DFT results

Crystal & Space group & Theory & Result \\
\hline
EuYAl2O6 & Pmc21 & r2SCAN meta-GGA & ρ_calc 6.30 g/cc; signed distance to the hull of all other phases (positive above) 6 meV/atom; cohesive energy E_c 6.51 eV per atom \\
Li2Tl(CN)3 & Cm & r2SCAN meta-GGA & net spin moment 0.0 Bohr magnetons per atom \\
Cu2PtBr6 & P-31m & HSE06 hybrid DFT & calculated smallest direct band-gap energy E_g,dir 1.03 eV \\
CoOsBe & Imma & r2SCAN meta-GGA & net spin moment 0.0 Bohr magnetons per atom \\
LaPdTl & P-62m & r2SCAN meta-GGA & ρ_calc 10.11 g/cc; signed distance to the hull of all other phases (positive above) -33 meV/atom; cohesive energy E_c 4.12 eV per atom; density of states at the Fermi level 0.75 per eV per atom \\
Sc4B5C3 & Pmm2 & DFT (PBE) & ρ_calc 4.06 g/cc; cohesive energy E_c 6.62 eV per atom; density of states at the Fermi level 0.15 per eV per atom \\
MgIn2Te4 & I-42m & r2SCAN+rVV10 & calculated bandgap 1.2 eV \\
YMn2Si2 & I4/mmm & r2SCAN meta-GGA & mean atomic volume 16 A^3/atom \\